Calculated properties

SrNaP(10-10) surface (No. 189), 20.0-Å-thick slab
functional: PBE
ionisation energy: 2.69 eV

MoW2S6 (No. 8), nanosheet, number of layers: 1
functional: HSE06@PBE
ionisation energy: 5.96 eV

diamond (C), (110) slab, 8.8 Å thick hydrogen-passivated film
functional: HSE06@PBE
ionisation energy: 3.66 eV

ordered Mg0.5Zn0.5Se(11-20) surface (No. 156), 10.4-Å-thick slab
functional: PBE0@PBE
ionisation energy: 6.98 eV